Formula & Case & Method & Result \\
\hline
gaseous SiCl2(NEt2) & name: dichloro(diethylamido)silicon & ωB97M-V//ωB97X-D3(BJ) & Si 3p AO contribution to the ionized MO (vertical ionization) 28 %; Si 3s AO contribution to the ionized MO (vertical ionization) 23 %; Cl 3p AO contribution to the ionized MO (vertical ionization) 20 %; N 2p AO contribution to the ionized MO (vertical ionization) 19 %; ionized-orbital character not attributable to occupied free-atom shells (vertical ionization) 5 %; RMS radius of the orbital vacated by vertical ionization 1.9 Å \\
gaseous Zr(SiH3)Cl3 & name: trichloro(silyl)zirconium & ωB97M-V//ωB97X-D3(BJ) & Si 3p AO contribution to the ionized MO (vertical ionization) 50 %; Zr 4d AO contribution to the ionized MO (vertical ionization) 26 %; H 1s AO contribution to the ionized MO (vertical ionization) 10 %; Zr 5s AO contribution to the ionized MO (vertical ionization) 6 %; ionized-orbital character not attributable to occupied free-atom shells (vertical ionization) 6 %; RMS radius of the orbital vacated by vertical ionization 1.7 Å \\